DFT results

ωB97M-V//ωB97X-D3(BJ) gives the gas-phase silylation Ni(tmeda)Cl2 + SiH2Cl2 → Ni(SiHCl2)(tmeda)Cl + HCl (tmeda: tetramethylethylenediamine) (remark: not checked against measurements; spin-contaminated) a H(TS) − H(separated reactants) at 298 K on the singlet (S = 0) surface of 137.3 kJ mol⁻¹. optB88-vdW//rev-vdW-DF2 gives Si3H8(ads) → SiH3SiH2SiH2(ads) + H(ads) on iPr-amd-precovered (1.3 nm⁻²) Co/Si-terminated CoSi(100) (1.56 nm² cell, iPr-amd: N,N'-diisopropylacetamidinate) (remark: the same calculation in rev-vdW-DF2 missed its lab check on clean surfaces' barriers; an adsorbate has partly split; an adsorbed state may be short-lived; it may split as it lands; no saddle, as the path falls straight to the products) a ΔE_max of the proposed path vs. adsorbed reactant of 0.23 eV. r2SCAN gives a Zn atom (neighbours O at 2.01, 2.02, 2.03, 2.11 and 2.35 Å; nearest metal In at 2.84 Å) in amorphous oxide of In and Zn in the atomic ratio 5:1 (quenched, defect-free, sample ID 4) (remark: not checked against measurements; a learned potential made the glass) a Zn 1s binding energy shift in the initial-state approximation, relative to the Zn mean in the pristine film of 0.24 eV. r2SCAN+rVV10//rev-vdW-DF2 gives Ta(HI)NI3 adsorbed on (10-11)-oriented ε-TaN terminated by nitrogen atoms (remark: the same calculation in rev-vdW-DF2 missed its lab check; some starts fell apart, so it may be short-lived) a formation energy relative to Ta(s), HI(g), NH3(g) and H2(g) of -8.30 eV.